Computed values

## gaseous WCpH, name: (cyclopentadienyl)hydridotungsten
binary-encounter-Bethe (BEB) theory on Hartree-Fock orbitals with an ωB97M-V threshold results
remark: not checked against measurements; Hartree-Fock's electronic state may differ from DFT's
total electron-impact ionization cross section Q<sub>ion</sub>(8 eV): 0.255 Å²
total electron-impact ionization cross section Q<sub>ion</sub>(10 eV): 1.06 Å²
total electron-impact ionization cross section Q<sub>ion</sub>(12 eV): 2.42 Å²
total electron-impact ionization cross section Q<sub>ion</sub>(15 eV): 4.52 Å²
total electron-impact ionization cross section Q<sub>ion</sub>(20 eV): 8.11 Å²
total electron-impact ionization cross section Q<sub>ion</sub>(30 eV): 13.0 Å²

## gaseous ZnMe(OPh), name: methyl(phenoxo)zinc
binary-encounter-Bethe (BEB) theory on Hartree-Fock orbitals with an ωB97M-V threshold results
remark: not checked against measurements
total electron-impact ionization cross section Q<sub>ion</sub>(8 eV): 0.0326 Å²
total electron-impact ionization cross section Q<sub>ion</sub>(10 eV): 0.664 Å²
total electron-impact ionization cross section Q<sub>ion</sub>(12 eV): 1.52 Å²
total electron-impact ionization cross section Q<sub>ion</sub>(15 eV): 3.26 Å²
total electron-impact ionization cross section Q<sub>ion</sub>(20 eV): 7.09 Å²
total electron-impact ionization cross section Q<sub>ion</sub>(30 eV): 12.8 Å²

## gaseous AgCp, name: (cyclopentadienyl)silver
binary-encounter-Bethe (BEB) theory on Hartree-Fock orbitals with an ωB97M-V threshold results
remark: not checked against measurements; Hartree-Fock's electronic state may differ from DFT's
total electron-impact ionization cross section Q<sub>ion</sub>(8 eV): 0.335 Å²
total electron-impact ionization cross section Q<sub>ion</sub>(10 eV): 1.49 Å²
total electron-impact ionization cross section Q<sub>ion</sub>(12 eV): 2.49 Å²
total electron-impact ionization cross section Q<sub>ion</sub>(15 eV): 4.17 Å²
total electron-impact ionization cross section Q<sub>ion</sub>(20 eV): 7.59 Å²
total electron-impact ionization cross section Q<sub>ion</sub>(30 eV): 12.4 Å²

## gaseous Mo(CO)4(OH2), name: aquatetracarbonylmolybdenum
binary-encounter-Bethe (BEB) theory on Hartree-Fock orbitals with an ωB97M-V threshold results
remark: not checked against measurements; Hartree-Fock's electronic state may differ from DFT's
total electron-impact ionization cross section Q<sub>ion</sub>(8 eV): 0.0957 Å²
total electron-impact ionization cross section Q<sub>ion</sub>(10 eV): 1.07 Å²
total electron-impact ionization cross section Q<sub>ion</sub>(12 eV): 2.09 Å²
total electron-impact ionization cross section Q<sub>ion</sub>(15 eV): 3.34 Å²
total electron-impact ionization cross section Q<sub>ion</sub>(20 eV): 6.11 Å²
total electron-impact ionization cross section Q<sub>ion</sub>(30 eV): 11.6 Å²

## gaseous HfBr3, name: hafnium tribromide
binary-encounter-Bethe (BEB) theory on Hartree-Fock orbitals with an ωB97M-V threshold results
remark: not checked against measurements; Hartree-Fock's electronic state may differ from DFT's
total electron-impact ionization cross section Q<sub>ion</sub>(8 eV): 0.0199 Å²
total electron-impact ionization cross section Q<sub>ion</sub>(10 eV): 0.284 Å²
total electron-impact ionization cross section Q<sub>ion</sub>(12 eV): 0.575 Å²
total electron-impact ionization cross section Q<sub>ion</sub>(15 eV): 3.24 Å²
total electron-impact ionization cross section Q<sub>ion</sub>(20 eV): 7.49 Å²
total electron-impact ionization cross section Q<sub>ion</sub>(30 eV): 12.2 Å²

## gaseous α-terpinene, name: 1-isopropyl-4-methyl-1,3-cyclohexadiene
binary-encounter-Bethe (BEB) theory on Hartree-Fock orbitals with an ωB97M-V threshold results
remark: not checked against measurements
total electron-impact ionization cross section Q<sub>ion</sub>(8 eV): 0.123 Å²
total electron-impact ionization cross section Q<sub>ion</sub>(10 eV): 0.665 Å²
total electron-impact ionization cross section Q<sub>ion</sub>(12 eV): 1.27 Å²
total electron-impact ionization cross section Q<sub>ion</sub>(15 eV): 3.17 Å²
total electron-impact ionization cross section Q<sub>ion</sub>(20 eV): 8.26 Å²
total electron-impact ionization cross section Q<sub>ion</sub>(30 eV): 16.0 Å²

## gaseous YH, name: yttrium monohydride
binary-encounter-Bethe (BEB) theory on Hartree-Fock orbitals with an ωB97M-V threshold results
remark: not checked against measurements; Hartree-Fock's electronic state may differ from DFT's
total electron-impact ionization cross section Q<sub>ion</sub>(8 eV): 1.25 Å²
total electron-impact ionization cross section Q<sub>ion</sub>(10 eV): 2.55 Å²
total electron-impact ionization cross section Q<sub>ion</sub>(12 eV): 3.73 Å²
total electron-impact ionization cross section Q<sub>ion</sub>(15 eV): 5.15 Å²
total electron-impact ionization cross section Q<sub>ion</sub>(20 eV): 6.51 Å²
total electron-impact ionization cross section Q<sub>ion</sub>(30 eV): 7.41 Å²

## gaseous Si(SiCl3), name: (trichlorosilyl)silicon
binary-encounter-Bethe (BEB) theory on Hartree-Fock orbitals with an ωB97M-V threshold results
remark: not checked against measurements
total electron-impact ionization cross section Q<sub>ion</sub>(8 eV): 0.0768 Å²
total electron-impact ionization cross section Q<sub>ion</sub>(10 eV): 0.564 Å²
total electron-impact ionization cross section Q<sub>ion</sub>(12 eV): 1.34 Å²
total electron-impact ionization cross section Q<sub>ion</sub>(15 eV): 3.08 Å²
total electron-impact ionization cross section Q<sub>ion</sub>(20 eV): 6.86 Å²
total electron-impact ionization cross section Q<sub>ion</sub>(30 eV): 11.7 Å²